Calculated properties

r²SCAN predicts that Hf2TiO6 in P42/mnm has a Fröhlich coupling constant α for holes of 3.23, a polaron binding energy E_p (holes) of 285 meV, an effective mass of the hole polaron of 4.2 m_0 and an effective longitudinal optical phonon frequency of 84 meV.